## Ge–F bond cleavage in Ge(OH)₃-F by HF in aqueous solution, 3 further explicit waters, etchant at 1 mol/L, associative path
PBE0-D3(BJ)/SMD//B3LYP-D4 results
remark: this method missed its lab check
Gibbs free energy barrier at 25 °C (largest rise from the reactants or any preceding minimum): 26.4 kJ/mol
log10 k (Eyring, per bond, k in s⁻¹, 25 °C, 1 M etchant): 8.2

## aqueous cleavage of the Ge-Ge bond of Ge(OGeH3)2(GeH3)-GeH3 (a cluster model of germanium under its native oxide) by F⁻, 3 further explicit waters, etchant at 1 mol/L, direct path with no adduct
r2SCAN-D4/SMD//B3LYP-D4 results
remark: this method missed its lab check; ωB97M-V's barriers for Ge and SiGe are far above those from measured etch rates
Gibbs free energy barrier at 25 °C (largest rise from the reactants or any preceding minimum): 110.2 kJ/mol
log10 k (Eyring, per bond, k in s⁻¹, 25 °C, 1 M etchant): -6.5

## reaction of the HF₂⁻ anion with Si(OSiH₃)(OH)₂–OSiH₃ (model compound for SiO₂) that cleaves the Si–O linkage in water, 4 further explicit waters, etchant at 1 mol/L, an alternative to the lowest path found, associative path
ωB97M-V/SMD//B3LYP-D4 results
remark: this method missed its lab check
Gibbs free energy barrier at 25 °C (largest rise from the reactants or any preceding minimum): 54.5 kJ/mol

## aqueous reaction of HF with HfF₃-NH₂ (a model cluster for the oxidised surface of hafnium nitride) that breaks the Hf–N bond, 3 further explicit waters, etchant at 1 mol/L, a path on which the metal first binds the new group
PBE0-D3(BJ)/SMD//B3LYP-D4 results
remark: this method missed its lab check; the metal has fewer neighbors than in many solids, so may react far more easily than its film; the metal may hold too few waters; ωB97M-V's barriers on metals are below measured ones
Gibbs free energy barrier at 25 °C (largest rise from the reactants or any preceding minimum): 52.6 kJ/mol
log10 k (Eyring, per bond, k in s⁻¹, 25 °C, 1 M etchant): 3.6

## OH⁻-induced rupture of the Ge–Ge bond in the model germanium cluster Ge(GeH₃)₂(OH)-GeH₃ in water with N(CH₃)₄⁺ present, 3 further explicit waters, etchant at 1 mol/L, its parts already together, direct path with no adduct
LC-ωPBE-D3(BJ)/SMD//B3LYP-D4 results
remark: this method missed its lab check; ωB97M-V's barriers for Ge and SiGe are far above those from measured etch rates
Gibbs free energy barrier at 25 °C (largest rise from the reactants or any preceding minimum): 82.1 kJ/mol
per-bond log10 TST rate (rate in s⁻¹) for 1 M preassociated etchant at T = 25 °C: -1.6

## Ge–N bond-breaking reaction of GeF₃-NHGe(OH)₃ (a cluster representing an oxidized germanium nitride surface) with F⁻ in water, 3 further explicit waters, etchant at 1 mol/L, an alternative to the lowest path found, associative path
LC-ωPBE-D3(BJ)/SMD//B3LYP-D4 results
remark: this method missed its lab check
Gibbs free energy barrier at 25 °C (largest rise from the reactants or any preceding minimum): 51.8 kJ/mol

## aqueous SiH(GeH₃)(OH)-GeH₃ + HF + H₃O⁺ reaction (Si–Ge cleavage, SiGe cluster model), 3 further explicit waters, etchant at 1 mol/L, its parts already together, an alternative to the lowest path found, associative path
ωB97M-V/SMD//B3LYP-D4 results
remark: this method missed its lab check; ωB97M-V's barriers for Ge and SiGe are far above those from measured etch rates
Gibbs free energy barrier at 25 °C (largest rise from the reactants or any preceding minimum): 91.5 kJ/mol

## aqueous oxidation of the Si-H bond of Si(OH)-H on an edge of a ten-atom cage cut from silicon and capped with H, as on a (100) face (a cluster model of silicon) by ClO⁻, 3 further explicit waters, etchant at 1 mol/L, multistep oxidation
r2SCAN-D4/SMD//B3LYP-D4 results
remark: this method missed its lab check; only the oxidant's O transfer was searched, and its Cl transfer may be much faster
Gibbs free energy barrier at 25 °C (largest rise from the reactants or any preceding minimum): 30.9 kJ/mol
log10 k (Eyring, per bond, k in s⁻¹, 25 °C, 1 M etchant): 7.4

## H₂O₂-induced oxidation in water of the Al–P linkage in an AlCl₂(H₂O)–PH₂ cluster representing AlP, 3 further explicit waters, etchant at 1 mol/L, multistep oxidation
ωB97M-V/SMD//B3LYP-D4 results
remark: this method missed its lab check; probably too high, as this functional overestimates saddles with a long O-O bond; the metal has fewer neighbors than in many solids, so may react far more easily than its film; the metal may hold too few waters; ωB97M-V's barriers on metals are below measured ones
Gibbs free energy barrier at 25 °C (largest rise from the reactants or any preceding minimum): 83.3 kJ/mol
log10 k (Eyring, per bond, k in s⁻¹, 25 °C, 1 M etchant): -1.8

## the aqueous cleavage of the Si-Ge bond of SiH(GeH3)(OH)-GeH3 (a cluster model of SiGe) by water (helped by H3PO4), 3 further explicit waters, etchant at 1 mol/L, direct path with no adduct
PBE0-D3(BJ)/SMD//B3LYP-D4 results
remark: this method missed its lab check; ωB97M-V's barriers for Ge and SiGe are far above those from measured etch rates
Gibbs free energy barrier at 25 °C (largest rise from the reactants or any preceding minimum): 92.5 kJ/mol
log10 k (Eyring, per bond, k in s⁻¹, 25 °C, 1 M etchant): -3.4

## Si–O bond cleavage by H₃PO₄ in the low-k organosilicate cluster model Si(CH₃)(OH)₂-OSiH₃ in aqueous solution, no further explicit waters, etchant at 1 mol/L, direct path with no adduct
PBE0-D3(BJ)/SMD//B3LYP-D4 results
remark: this method missed its lab check
Gibbs free energy barrier at 25 °C (largest rise from the reactants or any preceding minimum): 97.5 kJ/mol
log10 k (Eyring, per bond, k in s⁻¹, 25 °C, 1 M etchant): -4.3

## reaction of the OH⁻ anion with Zn(OH)(H₂O)₂–TeH (model compound for ZnTe) that cleaves the Zn–Te linkage in water, 3 further explicit waters, etchant at 1 mol/L, hydrolysis
LC-ωPBE-D3(BJ)/SMD//B3LYP-D4 results
remark: this method missed its lab check; the metal has fewer neighbors than in many solids, so may react far more easily than its film; the metal may hold too few waters; ωB97M-V's barriers on metals are below measured ones
Gibbs free energy barrier at 25 °C (largest rise from the reactants or any preceding minimum): 42.4 kJ/mol
log10 k (Eyring, per bond, k in s⁻¹, 25 °C, 1 M etchant): 5.4